DFT results

At the r²SCAN level, CaLa4N4(101) in I4/m, tetragonal (8.9 Å thick) shows a mean distance to the nearest neighbour of 2.348 Å, a distance between the film's outermost nuclei of 7.824 Å and a shortest distance between two atoms of 2.295 Å.
At the HSE06 level, PdNiSn in P2_1/m, monoclinic shows a density of states within about 0.4 eV of the Fermi level of 0.246 states/eV per atom.
At the LDA level, VMoGe4 in Cmmm shows a calculated band gap of 0.00 eV.
According to rev-vdW-DF2, FeTaTe3 in P2_1/m, monoclinic has a density of states within about 0.2 eV of the Fermi level of 0.545 states/eV per atom, a spin polarisation near the Fermi level of 9.33 % and a largest spin moment on one atom of 1.973 μB.
According to HISS, Co2Pt2Cu3 in C2/m, monoclinic has a density of states within about 0.2 eV of the Fermi level of 0.246 states/eV per atom, a spin polarisation near the Fermi level of -9.19 % and a largest spin moment on one atom of 2.484 μB.
At the HSE06 level, a neutral silicon vacancy (VSi) in CaAg2GeSi in I4mm, tetragonal (periodic cell with 25 atoms) shows a density of states within about 0.4 eV of the Fermi level of 0.288 states/eV per atom.
At the r²SCAN level, a (010) thin film of WIrCo2 (approximately 9 Å in thickness, {10-10}-oriented in the parent hexagonal frame, ruthenium in place of the outermost iridium) (remark: doubtful) shows a work function of 4.88 eV.
According to PBEsol, neutral nitrogen in an interstitial position (N_i) in Fe6Co4PdNi in P2/m, monoclinic (24-atom cell, chemical potentials of the pure elements) has a formation energy of -0.28 eV.